Computed values

| crystal | system | method | remark | Ti 2p3/2 relative binding energy (substrate line set to zero) [eV] |
|---|---|---|---|---|
| hydroxyl-covered anatase TiO2(001) with a terminal OH density of 4.7 × 10¹⁴ cm⁻² | surface Ti atom (bonded to 4 O, and to O of the adsorbate; 1.5 Å below the adsorbate-free surface's top heavy atom) beside reacted acetone (turned into C3H7O2 (with OH from the slab, on Ti)), areal coverage of 0.78 per square nanometer | PBEsol ΔSCF on r2SCAN+rVV10 geometries | the real surface's full reconstruction is left out; other products may be lower; less sure for a transition metal in a compound | -0.32 |